Compound	System	Functional	Remark	Result
cubic BN (F-43m) doped with Sn on 3.12% of the B sites (2.7×10²¹ cm⁻³)	periodic dopants in charge state q = 0, undoped lattice parameters from r2SCAN	r²SCAN	not checked against measurements	SOC correction to E_F − E_C in a rigid-band model of the pristine host at equal electron density 0.000 eV
Ta-doped 2H-MoTe2 (P63/mmc) with 2% of Mo sites substituted (2.6×10²⁰ cm⁻³)	regular array of neutral impurities in a bulk layered crystal clamped at its undoped r2SCAN+rVV10 lattice	r2SCAN on r2SCAN+rVV10 geometries	not checked against measurements	SOC correction to E_V − E_F in a rigid-band model of the pristine host at equal hole density -0.013 eV